Computed values

zero-bias MIM junction of FE Hf0.5Zr0.5O2(001) (Pca2_1) with Zr(0001) on both sides, 8 cation planes thick, ordered alloy, hcp Zr strained to fit the film, abrupt single-domain model, polarization counted from cubic fluorite by LDA on r2SCAN+rVV10 geometries (remark: not checked against measurements; the electrode is strained by up to 6.6%; an electrode reconstructed) → electric field across the film thickness (negative when opposing the polarisation) 3.4 MV/cm
wurtzite beryllia (P6_3mc, no. 186), substitutional magnesium on the beryllium site, charge -2 by HSE06 (partly with r2SCAN force constants) + T-matrix (remark: not checked against measurements; the defect's scattering is probably a little low; a charged defect's resonance can depend on the cell's size) → first (lowest) phonon-scattering resonance frequency, from phase shifts, whether sharp or broad 3.6 THz
cleavage of the Si–C bond in Si(OH)2F-CH3, a molecular model of low-k organosilicate glass, by aqueous H3PO4, 3 further explicit waters, etchant at 1 mol/L, associative path by r2SCAN-D4/SMD//B3LYP-D4 (remark: this method missed its lab check; the change with temperature is unreliable) → log₁₀(k_TST/s⁻¹) per bond (80 °C, [etchant] = 1 M) -10.9, log₁₀(k_TST/s⁻¹) per bond (160 °C, [etchant] = 1 M) -8.6
bare Rh(111) slab, C atom (in CH3; bonded to 3 H, and to 3 Rh of the surface) of the adsorbed product of the step Pt(MeCp)Me3 → Pt(MeCp)Me2* + Me*, coverage 1.01 per nm² by RPBE ΔSCF on r2SCAN+rVV10 geometries (remark: its lab check passed, but had no case like this; the product may have lower forms) → C 1s BE (vs. E_F, one-point calibration to experiment) 284.00 eV
diamond-cubic Ge (Fd-3m), C on Ge's site next to S on Ge's site, net spin 1 μB at charge +1 and 0 μB at charge 0 by DD-r2SCAN → (+/0) CTL above the VBM 0.24 eV, (+/0) CTL below the CBM 0.46 eV
TiSi2 (Cmcm), C49 structure, axes a < c < b, in tension along [010], other stresses relaxed by r2SCAN meta-GGA → σ_true (tension, ε = 26.2%) 21.4 GPa, σ_true (tension, ε = 27.5%) 20.3 GPa
wurtzite AlN (P63mc), Ge on Al's site next to O on N's site, charge -1, spin 1/2, about C1 symmetry, nucleus: Al with 1 O at 1.84 Å and 3 N at 1.90 to 1.96 Å, 2.77 Å from the atom with the most spin by HSE06 hybrid DFT (remark: this charge is never the stable one; the isotropic part lacks core polarization) → ²⁷Al isotropic hyperfine coupling constant 65.6 MHz, ²⁷Al anisotropic hyperfine constant b (A∥ = a + 2b) 10.5 MHz
vapor-phase oxidative addition Rh(Me-amd)(CO)2 + CH3CH2I ⟶ Rh(Me-amd)(C2H5)I(CO)2, Me-amd: N,N'-dimethylacetamidinate by PW6B95-D3(BJ)//ωB97X-D3(BJ) (remark: the same calculation in ωB97M-V missed its lab check on transition metals' reaction enthalpies; a species has a lower, rearranged form; the path may end in a higher isomer of the product) → Δ_rH(298 K) -45.8 kJ/mol
rock salt magnesia, substitutional sodium on the magnesium site complexed with a vacancy on the magnesium sublattice, charge -1, spin 1, about C2v symmetry, nucleus: O with 4 Mg at 2.02 to 2.17 Å and 1 Na at 2.25 Å, with the most spin, mean of 2 alike by HSE06 hybrid DFT → ¹⁷O A_iso -20.5 MHz, ¹⁷O dipolar hyperfine coupling T (A∥ = a_iso + 2T) -59.2 MHz, eQV_zz/h at the ¹⁷O nucleus -15.4 MHz, EFG asymmetry (V_xx − V_yy)/V_zz 0.10, local spin population from Voronoi analysis 0.801 electrons, integrated s spin density inside the atomic PAW sphere 0.011 electrons
cubic yttrium(III) oxide, substitutional fluorine on the oxygen site complexed with substitutional hafnium on the yttrium site, in its lowest form at each charge by r2SCAN meta-GGA (remark: not checked against measurements) → P_min (q = 0), lowest principal value of the elastic dipole tensor P_ij (P > 0 for expansion) -4.7 eV, intermediate eigenvalue of the elastic dipole tensor in charge state 0 (positive for lattice expansion) -1.6 eV, elastic dipole tensor, max. principal value (q = 0, > 0 for expansion) -1.0 eV
a-SiOCN containing 11 at.% H (Si40O40N18C10H14 cell), reaction Si-C + CH3OH → Si-OCH3 + H-C of one molecule with one Si-C bond, at one 1.98 Å bond picked for a low transition state and for a low product, with the attacked Si bonded to 2 O, 1 N and 1 C, and the leaving C to 2 H and 2 Si at angles of 97°, 109° and 140° to the bond by rev-vdW-DF2 on r2SCAN+rVV10 geometries (remark: barely checked against measurements; the glass is a bond-switching model; probably about 0.2 eV too low, to judge by coupled cluster on molecules) → barrier height ΔE‡ relative to the infinitely separated molecule and glass 0.69 eV, activation barrier ΔE‡ referenced to the molecule's most stable precursor state at the bond 0.18 eV
bond scission in SiBr2* yielding SiBr* + Br* on Si-terminated NbSi2(10-12) after adsorption of an additional 15.6 Si atoms nm⁻², 1.53 nm² cell by RPBE//rev-vdW-DF2 (remark: not checked against measurements; the surface itself rearranges; an adsorbed state may be short-lived; the layer rearranges into a lower form than its reference; the layer has a lower arrangement that the search missed; the layer is metastable) → energy change of the surface reaction, each species adsorbed on its own -0.30 eV
reaction AlH3(N(CH3)3)* → AlH3* + N(CH3)3* on Al-terminated Al3Ta(110) precovered with 5.7 I per nm², 1.4 nm² cell by RPBE//rev-vdW-DF2 (remark: the surface itself rearranges; the layer rearranges into a higher form than its reference, and a lower one may exist; only an estimate, as no saddle converged) → transition-state energy relative to the gas-phase reactant 0.60 eV
α-cristobalite SiO2(101) with 4.9 single silanols per nm², band of the Ru-C stretch of CH bonded to two C and Ru (one mode per cell) at the reacting site before the step O-Ru(C5H5)* + H2O → O-Ru(OH)* + CpH (earlier: RuCp2 binds at O-H and loses Cp as CpH), 1.6 nm² cell by DFT (PBEsol) (remark: not checked against measurements; less sure, as it couples to atoms that were held; rough, from few k-points) → I_IR per cell (in-plane, x + y) 3.0 km/mol
SiC (P63mc), interstitial Si at the threading edge (a-type) dislocation, 4H polytype, Burgers vector 1/3⟨11-20⟩, line along [0001], glide plane (1-100), lowest core structure found, one defect per 10.1 Å of line by dielectric-dependent r2SCAN hybrid on r2SCAN geometries (remark: the same calculation in r2SCAN missed its lab check in Si; may not be converged with the cell's size; a better reconstructed core would probably bind less; may include the metastable core's own relaxation) → binding energy to the dislocation (positive = attractive) for a mid-gap Fermi level, charge state 0 at the core and +2 in the bulk 10.84 eV
clean (0001) facet of α-Al2O3, reaction AlCl3* + N2H4(g) → AlCl3(N2H4)* at a top Al atom (originally bonded to 3 O), 1.37 nm² cell by r2SCAN+rVV10 (remark: not checked against measurements; a state may be metastable) → reaction energy of ligand uptake 0.97 eV
monoclinic ZrO2 (P21/c), Ga on Zr's site next to N on O's site, charge +2, on the O site with 3 Zr at 2.05 to 2.16 Å by r2SCAN meta-GGA (remark: such values missed their lab check) → initial-state O 1s core-level binding energy shift relative to the pristine crystal for an atom 3.4 Å from the defect center (2nd highest value among 3 inequivalent site types at that distance) 0.44 eV, initial-state ΔE_B(O 1s), defective minus perfect crystal, for a single atom 3.4 Å from the defect centre (highest signed value of 3 site types there) 0.75 eV, initial-state O 1s core-level shift ΔE_B with respect to the perfect crystal for the atom at 4.2 Å from the defect centre 0.27 eV, initial-state O 1s core-level shift ΔE_B with respect to the perfect crystal for the atom at 5.4 Å from the defect centre 0.65 eV
bare W(110), F atom (in F4W; bonded to W, and to W of the surface; F-W 1.99 Å, F-surface W 2.12 Å) of the adsorbed product of the step WF5* → WF4* + F* (earlier: WF6 dissociates at its bond to F), coverage 0.88 per nm² by RPBE ΔSCF on r2SCAN+rVV10 geometries (remark: not checked against measurements; the product may have lower forms) → F 1s BE shift (after adding the work function of the surface without adsorbates, reference: F attached to W in WF6 vapor) -3.29 eV
amorphous indium gallium zinc oxide with an atomic ratio of In:Ga:Zn = 5:1:6, Ga atom (bonded to 5 O; 2.82 Å from the defect) at an O vacancy with one H 2.7 Å away (charge -1; as H on metal; the missing O was bonded to 2 In and 2 Zn; the metals nearest to the vacant site are In at 1.7 Å, Zn at 1.9 Å, In at 2.0 Å, Zn at 2.7 Å and Ga at 3.6 Å) by r2SCAN meta-GGA (remark: such values missed their lab check; a learned potential made the glass; it may ionize in a larger cell; metals trap two of the electrons, and in HSE06 such forms are almost never as stable as charge +1) → ⁷¹Ga quadrupole coupling constant (C_Q) 10.7 MHz, electric-field-gradient (EFG) asymmetry η 0.41
IrAl3 (P63/mmc), Na3As-type structure, in tension along [2-1-10], other stresses relaxed by r2SCAN meta-GGA (remark: past the first instability in r2SCAN) → transverse strain along [0001] at 20% tensile strain -1.6 %, transverse strain along [0001] at 22.5% tensile strain -2.0 %, transverse strain along [0001] at 25% tensile strain -2.4 %, transverse strain along [0001] at 27.5% tensile strain -2.7 %
c-boron monophosphide, substitutional gadolinium on the boron site by HSE06 hybrid DFT (remark: not converged with the cell's size) → spectral width of the emission at room temperature (e⁻ capture, initial q = +1) 0.23 eV
hexagonal lanthanum(III) oxide (P-3m1, no. 164), substitutional silicon on the lanthanum site complexed with a vacancy on the lanthanum sublattice, charge -1, spin 1/2, about C1 symmetry, nucleus: La with 7 O at 2.36 to 2.88 Å, 4.56 Å from the atom with the most spin by HSE06 hybrid DFT (remark: this charge is never the stable one; the isotropic part lacks core polarization) → eigenvalue of the ¹³⁹La hyperfine interaction tensor with the smallest absolute value 18.3 MHz, intermediate-magnitude principal value of the ¹³⁹La hyperfine tensor 18.6 MHz, principal ¹³⁹La hyperfine coupling of largest magnitude 34.7 MHz
amorphous HfO2 on an amorphous SiO2 substrate, O atom (bonded to 1 Si at 1.62 Å and 1 Hf at 1.97 Å with an angle of 132°; 2.4 Å from the defect's centre; 1.5 Å into the amorphous SiO2 from the interface) at interstitial H (charge -1; 2.3 Å into the amorphous SiO2 from the interface) in a stack by PBEsol ΔSCF on HSE06 geometries (remark: atoms' shifts narrowly missed their lab check; one small model of the interface; includes this model's interface dipole) → O 1s core-level shift in the initial-state approximation, relative to the average for atoms inside the amorphous HfO2 in the absence of the defect -0.87 eV, final-state contribution to the O 1s core-level shift relative to the mean line inside defect-free amorphous HfO2 0.73 eV
a shorted capacitor of wurtzite Zn0.67Mg0.33O (0001) between N-ended HfN(111) electrodes, 8 cation planes thick, ordered alloy with zigzag chains of the rarer cation, rock-salt HfN strained to fit the film, abrupt single-domain model by RPBE on r2SCAN+rVV10 geometries (remark: the same calculation in HSE06 missed its lab check; an electrode reconstructed; a band edge is near the Fermi level in r2SCAN+rVV10, so carriers may spill into the film) → electron barrier Φ_e at the interface with negative bound polarization charge 0.61 eV, E_C − E_F at the interface that the polarisation points towards 0.00 eV, p-type Schottky barrier with polarisation pointing away from the interface 1.24 eV, p-type Schottky barrier with polarisation pointing towards the interface 1.85 eV
ordered Hf0.5Zr0.5O2 (Pc, no. 7), substitutional nitrogen on the oxygen site complexed with substitutional strontium on the hafnium site, polar orthorhombic phase, Hf and Zr in alternate (001) planes, charge +2, spin 1/2, on the O site with 2 Hf and 1 Zr at a mean 2.11 Å, about C1 symmetry by DD-PBE0 on HSE06 geometries → total spin population on the Hf atoms 0.01 electrons, total spin population on the N atoms 0.56 electrons, total spin population on the O atoms 0.40 electrons, total spin population on the Sr atoms 0.00 electrons, total spin population on the Zr atoms 0.03 electrons
bare Ru(10-10), ordered monolayer of the carboxylic acid C9H18O2 (R-COOH → RCOO* + ½ H2, R = octyl), 4.36 molecules per nm², 1 per cell by rev-vdW-DF2 (remark: this kind of calculation missed its lab check; such tilts were far too large) → chain tilt angle from the surface normal 41 deg
2D TaOFCl (NbOI2 prototype), F top / Cl bottom, in a form with no polar shift, on its own relaxed lattice by r2SCAN+rVV10 (remark: not checked against measurements; it has no polar well) → E_tot − E_tot(polar) 0.0 meV per 8-atom cell
reaction Si3H8* + F* → SiH3SiH2SiH2* + HF* on Si-terminated MnP-type RhSi(011) (axes b < a < c) precovered with 10.1 F per nm², 1.58 nm² cell by harmonic transition-state theory on rev-vdW-DF2 (remark: this method missed its lab check on clean surfaces' barriers; the surface itself rearranges; the layer rearranges into a lower form than its reference; the layer has a lower arrangement that the search missed; may include a further rebuilding of the surface; only an estimate, as no saddle converged) → log₁₀(k_1/s⁻¹), forward step, per site with θ = 1 for each adsorbed reactant, T = 200 °C -11.9, log₁₀(k_1/s⁻¹), forward step, per site with θ = 1 for each adsorbed reactant, T = 300 °C -7.3, log₁₀(k_1/s⁻¹), forward step, per site with θ = 1 for each adsorbed reactant, T = 400 °C -4.1
amorphous indium gallium zinc oxide with an atomic ratio of In:Ga:Zn = 2:3:1, O atom (neighbours Ga at 1.88 Å (which has 4 O), Ga at 1.93 Å (5 O), Zn at 2.17 Å (5 O), In at 2.29 Å (6 O)), defect-free, quenched sample 5, 1 eV broadening, energy scale calibrated to ZnO's measured peak by LAK with a full core hole on r2SCAN geometries (remark: not checked against measurements; a learned potential made the glass) → oxygen K-edge photoabsorption cross section at peak 1 of 3 0.96 Mb, O K-edge absorption cross section at the 2nd of 3 peaks 0.87 Mb, O K-edge XAS peak height (absolute cross section, 3rd of 3 peaks) 0.38 Mb
In-Zn-O in the amorphous phase (In:Zn at. ratio 1:1), O atom (bonded to 1 In and 3 Zn; 2.95 Å from the defect) at interstitial H (charge -1; as H on metal; nearest metals Zn at 1.6 Å, In at 2.0 Å, In at 2.7 Å, Zn at 2.7 Å and Zn at 2.8 Å) by r2SCAN meta-GGA (remark: not checked against measurements; a learned potential made the glass; usually not the lowest form at this charge; includes a lasting rearrangement of the glass; without the cell's charged background, about 0.2 eV higher per unit of positive charge; with the core hole its sign may differ) → initial-state O 1s core-level shift (CLS) from the mean O binding energy in the defect-free film 0.25 eV, defect-induced initial-state shift in the O 1s binding energy of the same atom 0.35 eV
the gas-phase abstraction GeH4 + Br → GeH3 + HBr by r2SCAN-D4 on a saddle from the learned potential OrbMol-v2 (remark: not checked against measurements; DFT didn't confirm this saddle) → saddle-point electronic energy relative to the reactant asymptote on the doublet potential energy surface -44.1 kJ/mol
Ni2Al3 intermetallic (P-3m1, no. 164), (10-10) slab, D513 structure, 17.3 Å slab, cut between atomic planes 1.16 Å apart, with Al outermost on one side and Ni and Al on the other, reconstructed in a cell of 6.30 × 6.30 Å at 101°, on the side cut with Al outermost, for the Ni atom 1.05 Å below the outermost atom by r2SCAN meta-GGA → partial charge from Bader analysis -2.79 e, shortest Ni-Al interatomic distance 2.29 Å